r2SCAN shifted to the HSE06 gap with spin–orbit coupling run on Bi2K3S6Y (C2/m) finished: refractive index at long wavelengths = 2.61, electronic permittivity = 6.81, refractive index at 589 nm = 2.97, birefringence at long wavelengths = 0.260, birefringence at 589 nm = 0.434, onset of direct absorption at 1 per μm = 2.48 eV
r2SCAN+U+rVV10 shifted to the HSE06 gap run on Br6KMgTi (Cc) finished: refractive index at long wavelengths = 1.82, electronic permittivity = 3.31, refractive index at 589 nm = 1.87, birefringence at long wavelengths = 0.022, birefringence at 589 nm = 0.027, onset of direct absorption at 1 per μm = 3.77 eV
r2SCAN+rVV10 shifted to the HSE06 gap run on AuFrKSb (P21/m) finished: refractive index at long wavelengths = 2.74, electronic permittivity = 7.50, refractive index at 589 nm = 3.51, birefringence at long wavelengths = 0.467, birefringence at 589 nm = 1.004, onset of direct absorption at 1 per μm = 1.88 eV
r2SCAN+rVV10 shifted to the HSE06 gap run on AuK2Sb (Cmcm) finished: refractive index at long wavelengths = 2.76, electronic permittivity = 7.62, refractive index at 589 nm = 3.64, birefringence at long wavelengths = 0.647, birefringence at 589 nm = 1.539, onset of direct absorption at 1 per μm = 1.86 eV
r2SCAN shifted to the HSE06 gap run on CuF6KRa (P312) finished: refractive index at long wavelengths = 1.52, electronic permittivity = 2.30, refractive index at 589 nm = 1.54, birefringence at long wavelengths = 0.001, birefringence at 589 nm = 0.001, Abbe number = 28
r2SCAN+rVV10 shifted to the HSE06 gap run on C4H4ON2S (P-1) finished: refractive index at long wavelengths = 1.90, electronic permittivity = 3.60, refractive index at 589 nm = 1.97, birefringence at long wavelengths = 0.589, birefringence at 589 nm = 0.677, Abbe number = 17
r2SCAN+rVV10 shifted to the HSE06 gap run on MgICl (P21/m) finished: refractive index at long wavelengths = 1.88, electronic permittivity = 3.54, refractive index at 589 nm = 1.92, birefringence at long wavelengths = 0.031, birefringence at 589 nm = 0.037, Abbe number = 30
r2SCAN+rVV10 shifted to the HSE06 gap run on Na3YbBr6 (C2) finished: refractive index at long wavelengths = 1.74, electronic permittivity = 3.03, refractive index at 589 nm = 1.83, birefringence at long wavelengths = 0.028, birefringence at 589 nm = 0.056, onset of direct absorption at 1 per μm = 2.67 eV
r2SCAN shifted to the HSE06 gap run on gamma-CaP2O6 (Cc) finished: refractive index at long wavelengths = 1.58, electronic permittivity = 2.50, refractive index at 589 nm = 1.59, birefringence at long wavelengths = 0.012, birefringence at 589 nm = 0.012, Abbe number = 82; vs experimental value: CaP2O6 (amorphous): refractive index = 1.551 (at 589.3 nm, melt-quenched glass, nominal batch composition)
r2SCAN+U shifted to the HSE06 gap run on NaV(HPO4)2 (C2/c) finished: refractive index at long wavelengths = 1.61, electronic permittivity = 2.59, refractive index at 589 nm = 1.63, birefringence at long wavelengths = 0.030, birefringence at 589 nm = 0.032, Abbe number = 53
r2SCAN shifted to the HSE06 gap with spin–orbit coupling run on Rb2US4 (I4/mmm) finished: refractive index at long wavelengths = 2.61, electronic permittivity = 6.82, refractive index at 589 nm = 2.62, birefringence at long wavelengths = 0.314, birefringence at 589 nm = 0.267, onset of direct absorption at 1 per μm = 1.16 eV
r2SCAN shifted to the HSE06 gap run on Cs2F7Hg2Tl (I4/mmm) finished: refractive index at long wavelengths = 1.68, electronic permittivity = 2.84, refractive index at 589 nm = 1.71, birefringence at long wavelengths = 0.006, birefringence at 589 nm = 0.006, Abbe number = 34
r2SCAN+rVV10 shifted to the HSE06 gap run on NaEu(C2O4)(SO3)·3H2O (P-1) finished: refractive index at long wavelengths = 1.69, electronic permittivity = 2.85, refractive index at 589 nm = 2.02, birefringence at long wavelengths = 0.088, birefringence at 589 nm = 0.526, onset of direct absorption at 1 per μm = 2.22 eV
r2SCAN shifted to the HSE06 gap run on SrGaF5 (P212121) finished: refractive index at long wavelengths = 1.47, electronic permittivity = 2.15, refractive index at 589 nm = 1.47, birefringence at long wavelengths = 0.006, birefringence at 589 nm = 0.006, Abbe number = 110
r2SCAN+rVV10 shifted to the HSE06 gap run on CsPaSb2 (R-3m) finished: refractive index at long wavelengths = 3.28, electronic permittivity = 10.8, refractive index at 589 nm = 3.47, birefringence at long wavelengths = 0.754, birefringence at 589 nm = 0.113, onset of direct absorption at 1 per μm = 1.57 eV
r2SCAN shifted to the HSE06 gap with spin–orbit coupling run on SrAu2SiTe4 (I222) finished: refractive index at long wavelengths = 3.09, electronic permittivity = 9.57, refractive index at 589 nm = 3.75, birefringence at long wavelengths = 0.423, birefringence at 589 nm = 0.826, onset of direct absorption at 1 per μm = 1.55 eV
r2SCAN shifted to the HSE06 gap run on NaLiMnSe2 (P3m1) finished: refractive index at long wavelengths = 2.19, electronic permittivity = 4.82, refractive index at 589 nm = 2.32, birefringence at long wavelengths = 0.017, birefringence at 589 nm = 0.024, Abbe number = 12
r2SCAN+U shifted to the HSE06 gap run on CoSb2O6 (cobalt antimonate) (P321) finished: refractive index at long wavelengths = 2.12, electronic permittivity = 4.50, refractive index at 589 nm = 2.24, birefringence at long wavelengths = 0.081, birefringence at 589 nm = 0.021, onset of direct absorption at 1 per μm = 2.02 eV
r2SCAN shifted to the HSE06 gap run on CaF8LiPu (C2) finished: refractive index at long wavelengths = 1.65, electronic permittivity = 2.71, refractive index at 589 nm = 1.68, birefringence at long wavelengths = 0.061, birefringence at 589 nm = 0.071, Abbe number = 21
r2SCAN+U+rVV10 shifted to the HSE06 gap run on Cr2O5 (dichromium pentoxide) (P-1) finished: refractive index at long wavelengths = 2.31, electronic permittivity = 5.34, refractive index at 589 nm = 2.53, birefringence at long wavelengths = 0.232, birefringence at 589 nm = 0.281, onset of direct absorption at 1 per μm = 2.40 eV
r2SCAN+rVV10 shifted to the HSE06 gap run on Cl6Fr2NaPm (Fm-3m) (remark: 4f levels left out) finished: refractive index at long wavelengths = 1.70, electronic permittivity = 2.89, refractive index at 589 nm = 1.72, Abbe number = 44, onset of direct absorption at 1 per μm = 6.49 eV, calculated onset above band gap = 0.12 eV
r2SCAN shifted to the HSE06 gap run on Bi2O5Sr2 (Pnma) finished: refractive index at long wavelengths = 2.06, electronic permittivity = 4.25, refractive index at 589 nm = 2.15, birefringence at long wavelengths = 0.066, birefringence at 589 nm = 0.128, Abbe number = 14
r2SCAN shifted to the HSE06 gap run on Cl5O6Si2Sm3 (C2/m) finished: refractive index at long wavelengths = 1.73, electronic permittivity = 2.99, refractive index at 589 nm = 1.75, birefringence at long wavelengths = 0.048, birefringence at 589 nm = 0.054, Abbe number = 45
r2SCAN+rVV10 shifted to the HSE06 gap run on PaSe3Tl (R-3) finished: refractive index at long wavelengths = 2.82, electronic permittivity = 7.95, refractive index at 589 nm = 3.44, birefringence at long wavelengths = 0.175, birefringence at 589 nm = 0.192, onset of direct absorption at 1 per μm = 1.61 eV
r2SCAN shifted to the HSE06 gap run on F6ScY (Fm-3m) finished: refractive index at long wavelengths = 1.38, electronic permittivity = 1.91, refractive index at 589 nm = 1.39, Abbe number = 86, onset of direct absorption at 1 per μm = 9.69 eV, calculated onset above band gap = 0.32 eV
r2SCAN shifted to the HSE06 gap run on chalcopyrite copper gallium disulfide (I-42d) finished: refractive index at long wavelengths = 2.58, electronic permittivity = 6.63, refractive index at 589 nm = 2.81, birefringence at long wavelengths = 0.016, birefringence at 589 nm = 0.019, onset of direct absorption at 1 per μm = 2.26 eV; vs experimental value: refractive index = 2.67 (chalcopyrite), electronic permittivity = 6.15 (chalcopyrite), size of the birefringence = 0.0057 (ne < no)
r2SCAN+rVV10 shifted to the HSE06 gap run on Al2Cs3P3 (P21/m) finished: refractive index at long wavelengths = 2.50, electronic permittivity = 6.25, refractive index at 589 nm = 2.77, birefringence at long wavelengths = 0.106, birefringence at 589 nm = 0.173, onset of direct absorption at 1 per μm = 2.26 eV
r2SCAN shifted to the HSE06 gap run on Y2MoO6 (P42/mnm) finished: refractive index at long wavelengths = 2.21, electronic permittivity = 4.90, refractive index at 589 nm = 2.32, birefringence at long wavelengths = 0.050, birefringence at 589 nm = 0.042, Abbe number = 15
r2SCAN shifted to the HSE06 gap run on Ag2P2Si (I-42d) finished: refractive index at long wavelengths = 3.46, electronic permittivity = 12.0, refractive index at 589 nm = 4.22, birefringence at long wavelengths = 0.032, birefringence at 589 nm = 0.053, onset of direct absorption at 1 per μm = 2.01 eV
r2SCAN shifted to the HSE06 gap run on IrLi4O6Zr (C2) finished: refractive index at long wavelengths = 2.17, electronic permittivity = 4.70, refractive index at 589 nm = 2.21, birefringence at long wavelengths = 0.178, birefringence at 589 nm = 0.250, onset of direct absorption at 1 per μm = 1.64 eV
r2SCAN+rVV10 shifted to the HSE06 gap run on LaPuS4Tl2 (P2/m) finished: refractive index at long wavelengths = 2.44, electronic permittivity = 5.94, refractive index at 589 nm = 2.56, birefringence at long wavelengths = 0.040, birefringence at 589 nm = 0.061, onset of direct absorption at 1 per μm = 2.65 eV
r2SCAN shifted to the HSE06 gap run on Cs2Pa3PuO12 (R-3m) finished: refractive index at long wavelengths = 2.02, electronic permittivity = 4.07, refractive index at 589 nm = 2.12, birefringence at long wavelengths = 0.012, birefringence at 589 nm = 0.040, Abbe number = 10